Simulation summary

disodium ditungstate (No. 5) by r2SCANh -> E_f -2.3 eV per atom [lab value: Na2W2O7 (Cmce): formation enthalpy -574.8 kcal/mol (298 K)]
TiNbO₂ (No. 166) by r²SCAN -> D_calc 6.08 g/cc, energy above the convex hull of competing phases 55 meV/atom, crystal binding energy relative to isolated atoms 6.66 eV per atom, DOS at the Fermi level 0.42 per eV per atom
AuInSiTe₄ (No. 5) by strained cells' stresses (r2SCAN) -> P-wave modulus (AMSET input) 24 GPa
WFeGe (No. 216) by r2SCAN+rVV10 -> magnetization M 0.0 μB/atom
K₅Sr₂O₂(001) surface (No. 123), alternative slab cut by r2SCAN+rVV10 -> surface energy per unit area 0.2 J/m²
ordered Hf₀.₂₅Zr₀.₇₅N (No. 156) by r²SCAN -> bulk modulus B_0 256 GPa
TiVC2 (P63/mmc), (10-11) surface by r²SCAN -> surface energy per unit area 2.5 J/m²
SnVF8 (Pmna) by r2SCAN+U+rVV10 -> largest site-resolved magnetic moment 0.76 μ_B, saturation magnetization 0.00 T, energy of the lowest non-ferromagnetic order relative to the ferromagnetic state -10 meV per magnetic atom
Al4SeS5 (C2) by HSE06 -> atomic volume 18 Å3/atom
InAl₂Sb₃(201) surface (No. 115) by r2SCAN+rVV10 (remark: may be polar) -> surface energy per unit area 0.8 J/m²
Fe5AlS8 (R-3m) by r²SCAN -> atomic volume 17 Å3/atom
Ba₂CeThAs₄ (No. 74), temperature: 600, bands: hse06, carriers: holes, doping: 19 by perturbation theory (r2SCAN) -> AMSET input high-frequency relative permittivity 13.5
Al2SiTe (I-42d) by HSE06 -> atomic volume 26 Å3/atom
PbBi₂Se₄ (No. 166) by HSE06+D3 -> atomic volume 27 Å3/atom
ZnBe₃₁O₃₂(0001) surface (No. 156) by r²SCAN (remark: may be polar) -> surface energy per unit area 1.9 J/m²
CaZnGaAs2 (R-3m) by HSE06 -> theoretical lowest direct bandgap 0.56 eV
Ca2PbGeTe4 (Cm) by r2SCAN+rVV10 -> atomic volume 32 Å3/atom
In3Ga9O17 (P63/mmc) by r2SCAN+rVV10 -> magnetization M 0.0 μB/atom
BaZnBr₄(001) surface (No. 52) by r²SCAN -> ionization potential 7.4 eV
MgZn2-type CaCd₂ by r²SCAN -> magnetization M 0.0 μB/atom
AgBi₅Te₂(0001) surface (No. 164) by r2SCAN+rVV10 -> surface energy per unit area 0.2 J/m²
LiCdSb(331) surface (No. 216) by r²SCAN -> surface energy per unit area 0.4 J/m²
NaSnF3 (Pnma) by r²SCAN -> atomic volume 16 Å3/atom
Ba7Ir6O19 (C2/m) by r²SCAN -> bulk modulus B_0 113 GPa
Ba3WO6 (Fm-3m) by HSE06 -> theoretical bandgap energy 4.1 eV
LiFe₂CrRh₂O₈(100) surface (No. 96) by r2SCAN+U -> ionization potential 4.9 eV
ordered Cd₀.₅Zn₀.₅Sb (No. 29) by AMSET without the carriers' screening of phonons (r2SCAN's bands fitted to HSE06's, with spin-orbit coupling) -> relative contribution of polar optical phonons to hole scattering in the pure crystal at 600 K 95 %, AMSET peak σS² along the most favorable axis divided by σS² along the least favorable axis at equal p-type doping and 600 K 2.2, (S²σ)_max for hole doping along the highest-PF axis (AMSET, T = 600 K) 46.7 μW/(cm K²), σ (p = 10¹⁹ cm⁻³, 600 K, AMSET) 210 S/cm, AMSET-calculated mobility at 600 K for a hole concentration of 10¹⁹ cm⁻³ 131 cm² V⁻¹ s⁻¹
aluminium monosulfide (No. 194) by HSE06+D3 -> magnetization M 0.0 μB/atom
CaAg2Si2 (P4/nmm) by r²SCAN -> E_f -0.2 eV per atom
LuZn₃Hf₃F₂₁ (No. 15) by r²SCAN -> D_calc 4.72 g/cc, energy above the convex hull of competing phases 37 meV/atom, crystal binding energy relative to isolated atoms 5.26 eV per atom
Ga₃N₂O₂F₁₁(100) surface (No. 15) by r²SCAN -> ionization potential 8.0 eV
ScW2B4 (Immm) by PBEsol -> D_calc 10.98 g/cc, energy above the convex hull of competing phases -6 meV/atom, DOS at the Fermi level 0.19 per eV per atom